Simulation summary

SrPdCd4 (F-43m) was studied in LAK, where its density of states within about 0.2 eV of the Fermi level equals 0.129 states/eV per atom.
Within PBEsol, SrPtCuZn (R3m) (+2.4% uniaxial strain along [1-100], other dimensions held) is found to have a density of states within about 0.2 eV of the Fermi level of 0.399 states/eV per atom, a mean Fermi velocity of 6.189 10⁵ m/s, an energy relative to the unstrained cell of 5.225 meV/atom and a uniaxial stress, positive in tension of 3.198 GPa.
face-centered cubic gold (+3% biaxial strain in the (111) plane) was studied in PBEsol, where its density of states within about 0.2 eV of the Fermi level equals 0.287 states/eV per atom, its mean Fermi velocity equals 13.36 10⁵ m/s, its Drude plasma energy (mean over directions) equals 8.819 eV, its Drude plasma energy (in the basal plane) equals 8.764 eV, its Drude plasma energy (along c) equals 8.927 eV and its resistivity times mean free path, ρλ (mean over directions) equals 8.544 10⁻¹⁶ Ω m². Measurements on unstrained Au (Fm-3m) find a plasma energy of 9.1 eV (Drude plasma energy), a plasma energy of 8.6 eV (Drude model) and a plasma energy of 9 eV (Drude, interband term separate).
rhodium monoarsenide (P6_3/mmc) (on the lattice of RhSb) was studied in r2SCAN+SOC, where its density of states within about 0.2 eV of the Fermi level equals 0.695 states/eV per atom and its mean Fermi velocity equals 5.480 10⁵ m/s.